DFT results

| Compound | Space group | System | Method | Remark | Result |
|---|---|---|---|---|---|
| Li₄HgP₂ | No. 166 | - | DFT (PBEsol) | - | electron effective mass m* 0.44 m₀ |
| D019 Ni₃In | - | at p = 16 GPa | HSE12s | - | net magnetization 0.5 Bohr magnetons per atom |
| Ba₃Ge₄ | No. 71 | at p = 3 GPa | DFT (r2SCAN) | - | average DOS within approximately ±0.2 eV of the Fermi level 0.443 states/eV per atom |
| AlGaTa₂O₈ | No. 8 | - | MACE-MPA-0 (machine-learned potential) | - | volume 13 Å3/atom |
| TaCrW₂C₃ | No. 160 | at p = 12 GPa | DFT (r2SCAN) | - | volume 11 Å3/atom |
| Ti₃InN | No. 221 | (111)-plane biaxial strain: +1.2% | HSEsol | - | theoretical band-gap energy 0.0 eV |
| RbMnBiCl₆ | No. 149 | - | DFT (r2SCAN) | - | E_f -1.6 eV/atom |
| InAl₃As₄ | No. 139 | - | DFT (r2SCAN) | - | bulk modulus 84 GPa |
| InSbSTe₂ | No. 8 | - | DFT-LDA | - | average DOS within approximately ±0.2 eV of the Fermi level 0.475 states/eV per atom |
| Zr5SSe4Te5 | P3m1 | - | hybrid DFT (HSE06) | - | average DOS within approximately ±0.4 eV of the Fermi level 0.192 states/eV per atom |
| MoNiAg₂Al₆ | No. 38 | -2% [100] uniaxial strain | DFT (PBEsol) | - | theoretical band-gap energy 0.0 eV |
| Ba₃W₂N₆ | No. 139 | - | DFT (r2SCAN) | - | volume 17 Å3/atom |
| cubic BaFeO3 | Pm-3m | - | DFT-LDA | - | average DOS within approximately ±0.2 eV of the Fermi level 0.252 states/eV per atom; spin polarization P close to the Fermi level -24.98 %; highest spin moment of any atom 2.747 μB |
| LuBr₃ | No. 176 | - | HSEsol | - | theoretical band-gap energy 4.4 eV |
| Ti4AgAl5 | P4/mmm | +2.4% uniaxial strain along [001] | LDA+SOC | - | average DOS within approximately ±0.2 eV of the Fermi level 0.766 states/eV per atom |
| CsGeSbI6 | P312 | - | DFT (PBEsol) | - | softest optical mode frequency at q = 0 (negative if unstable) 16.25 cm^-1; average high-frequency dielectric constant 4.870; directionally averaged long-wavelength refractive index 2.207 |
| FeSi | Pm-3m | +0.5% biaxial strain in the (111) plane | DFT (r2SCAN) | - | volume 10 Å3/atom |
| Pd₅PbAs | No. 123 | (001)-plane biaxial strain: -2.4% | DFT (PBEsol) | - | mean in-plane stress σ_∥ (positive = tensile) -5.773 GPa |
| Zn₅Te₂SSe₂ | No. 1 | ordered P1 structure with 61% unlike-atom pairs | Stillinger-Weber (force field) | - | relative energy taking the P1 atomic ordering with 67% unlike-species pairs as zero 0.152 meV per atom |
| InTe₂ | No. 194 | - | HSE06+D3(BJ) | - | theoretical band-gap energy 0.0 eV |
| Zn₃Hg₃Se₅Te | No. 12 | in the unit cell of Zn₃Sn₃Se₅Te | DFT-LDA | - | average DOS within approximately ±0.4 eV of the Fermi level 0.289 states/eV per atom |
| PtIrNi | No. 156 | - | DFT (r2SCAN) | doubtful | average DOS within approximately ±0.2 eV of the Fermi level 1.264 states/eV per atom |
| Ti3TaTl2C2 | P3m1 | at 4.5 GPa | optB86b-vdW | - | average DOS within approximately ±0.2 eV of the Fermi level 0.372 states/eV per atom |
| CO₂ | No. 14 | - | hybrid DFT (HSE06) | - | theoretical band-gap energy 8.6 eV |
| UAsTe | No. 129 | - | MACE-MPA-0 (machine-learned potential) | - | bulk modulus 70 GPa |
| Ca3Cu3As2Sb | P-62m | - | DFT (PBEsol) | without LO-TO splitting | ω_max(Γ) 275 cm^-1 |
| CS2 | Cmce | -2.4% biaxial strain in the (001) plane | r²SCAN+rVV10 | - | median optical excitation energy 4.333 eV; total energy per atom referenced to zero strain 0.245 meV per atom; mean in-plane stress σ_∥ (positive = tensile) -0.099 GPa |
| Ruddlesden–Popper Sr3V2O7 | I4/mmm | - | DFT-LDA | - | net magnetization 0.0 Bohr magnetons per atom |
| BaCa₃Rh₆Cu₂ | No. 160 | - | DFT (r2SCAN) | - | lattice parameter along the a axis 5.402 Å; c lattice constant 25.53 Å; density ρ 7.739 g/cm^3; mean nearest-neighbour distance 2.761 Å; minimum first-shell coordination distance d_min of Rh 2.592 Å; largest Rh–ligand distance in the first coordination shell 3.174 Å |
| LiLaTi2O6 | R3 | - | HSE06+BSE | doubtful | lowest direct exciton binding energy 0.537 eV; lowest optically allowed excitonic transition energy 4.016 eV; refractive index at 589 nm including excitonic effects 2.464 |
| Rh5Fe | P4/mmm | - | PET-OMat-S (machine-learned potential) | not the ground state | volume 14 Å3/atom |
| YRuIr | No. 74 | (001)-plane biaxial strain: -1.2% | DFT (r2SCAN) | doubtful: the average over energy may be far from the value at the Fermi level itself, and can even change the other way | average DOS within approximately ±0.2 eV of the Fermi level 0.906 states/eV per atom |